hybrid DFT (HSE06) predicts that the (100) surface plane of V2In (I4/mmm) (film thickness 7.9 Å) has a D(E) averaged from about 0.2 eV below to about 0.2 eV above EF of 0.619 states/eV per atom. HISS gives a film with its surfaces parallel to the (001) planes of CaMgS2 (~8 Å thick, indexed on the ordered crystal's axes, outermost Mg replaced by Cd) an electron affinity (EA) of 2.19 eV. DFT-PBEsol gives MnFeCo6Ga4 (I4/mmm) an energy of mixing ΔE_mix (reference states: FeCo3Ga2 and MnCo3Ga2, both in space group P4/mmm) of -2.235 meV atom⁻¹. DFT (r2SCAN) predicts that a neutral C self-interstitial in Zr4CO (P2/m) (24-atom supercell, referenced to the pure elements) has a defect formation enthalpy ΔHf of -2.12 eV. vdW-DF2 predicts that a two-dimensional structure of CaPb2O2Cl2 (C2/m) (2L) has a conduction-band effective mass of 0.46 m_e. AM05 gives Mn substituting for Al (6-fold site) in δ-Al3Ni2 (P-3m1) (1 in 18) (remark: doubtful: it includes the strain energy of another functional's geometry) a ΔE_sub of 1.74 eV. hybrid DFT (HSE06) predicts that Fe6In2Sn3Pb (Imm2) (remark: not the ground state) has an enthalpy of formation of 0.07 eV/atom. r2SCAN+rVV10 predicts that La5In3O (Fmmm) has a D(E) averaged from about 0.4 eV below to about 0.4 eV above EF of 0.839 states/eV per atom.